Calculated properties

Q: What does DFT (PBEsol) give for PbSrZr2O6 [Pmm2] (remark: doubtful: it includes the strain energy of another functional's geometry)?
A: The heat of formation is -2.97 eV per atom.